First-principles data

r²SCAN run on Y₃Ir₈B₆ (#69) finished: mean Bader charge (Y) = 1.79 e, mean Bader charge (Ir) = -0.72 e, mean Bader charge (B) = 0.07 e
r²SCAN run on ScZr₂As₃ (#12) finished: mean Bader charge (Sc) = 1.62 e, mean Bader charge (Zr) = 1.64 e, mean Bader charge (As) = -1.63 e